Simulation summary

formula; space group; method; result
Ce4O4S3; No. 55; DFT-HSE06; magnitude of the largest Ce magnetic moment within atomic spheres 0.93 Bohr magnetons
MgMnV4O12; C2; DFT-HSE06; magnitude of the largest Mn magnetic moment within atomic spheres 4.13 Bohr magnetons
Pt2Rb2RhS4; No. 69; DFT-HSE06; magnitude of the largest Rh magnetic moment within atomic spheres 0.68 Bohr magnetons
CsU2(PO4)3; P21/c; DFT-HSE06; magnitude of the largest U magnetic moment within atomic spheres 1.68 Bohr magnetons
AgCeI6; No. 2; DFT-HSE06; magnitude of the largest Ag magnetic moment within atomic spheres 0.14 Bohr magnetons
Rb2KUBr6; C2/m; DFT-HSE06; magnitude of the largest U magnetic moment within atomic spheres 2.78 Bohr magnetons
Mg2Ni(SeO3)2Cl2; C2/m; DFT-HSE06; magnitude of the largest Ni magnetic moment within atomic spheres 1.70 Bohr magnetons
Fe3(SO4)4·14H2O; P-1; DFT-HSE06; magnitude of the largest Fe magnetic moment within atomic spheres 4.09 Bohr magnetons
CuPdF4; P21/c; DFT-HSE06; magnitude of the largest Cu magnetic moment within atomic spheres 0.81 Bohr magnetons
Br4InLiMn; No. 11; DFT-HSE06; magnitude of the largest Mn magnetic moment within atomic spheres 4.43 Bohr magnetons
Cl6CuLiRb2; No. 225; DFT-HSE06; "magnitude of the largest Cu magnetic moment within atomic spheres 0.86 Bohr magnetons; magnitude of the largest Cl magnetic moment within atomic spheres 0.14 Bohr magnetons"
F8Hg2KZn; No. 2; DFT-HSE06; "magnitude of the largest Hg magnetic moment within atomic spheres 0.15 Bohr magnetons; magnitude of the largest F magnetic moment within atomic spheres 0.11 Bohr magnetons"
CeV2F8; C2/m; DFT-HSE06; "magnitude of the largest V magnetic moment within atomic spheres 1.87 Bohr magnetons; magnitude of the largest Ce magnetic moment within atomic spheres 0.94 Bohr magnetons"
CrNa3O4; No. 4; DFT-HSE06; magnitude of the largest Cr magnetic moment within atomic spheres 0.78 Bohr magnetons
Cu2F6Y; No. 12; DFT-HSE06; magnitude of the largest Cu magnetic moment within atomic spheres 0.44 Bohr magnetons
C8H16CoO12; No. 2; DFT-HSE06; magnitude of the largest Co magnetic moment within atomic spheres 2.64 Bohr magnetons